Simulation summary

PBE0-D3(BJ) on r2SCAN+rVV10 geometries run on a-SiO₂, reaction Si-O + H2S → Si-SH + H-O of one molecule with one Si-O bond, attack on Si bonded to 4 O, cleaving one 1.64 Å bond to O that bridges 2 Si at 128°, site chosen for low product energy (remark: barely checked against measurements; a learned potential made the glass; probably about 0.2 eV too low, to judge by coupled cluster on molecules) finished: E_TS (vs. free gas + empty glass) = 1.04 eV, activation barrier ΔE‡ referenced to the molecule's most stable precursor state at the bond = 1.45 eV
optB88-vdW//r2SCAN+rVV10 run on bare Ru(0001), reaction HfCl4 → HfCl3* + Cl* at a full inhibitor layer of pyridine (bound by pyridine → pyridine*; 2.5 per nm²), less one molecule per cell,, 1.57 nm² cell (remark: not checked against measurements; an unconfirmed saddle; the inhibitors move aside, over an unknown barrier) finished: TS energy relative to separated reactants = -1.89 eV, E_a from the adsorbed state = 0.81 eV, inhibitor-induced shift in transition-state energy (inhibited minus uninhibited surface, each at its best site) = 0.36 eV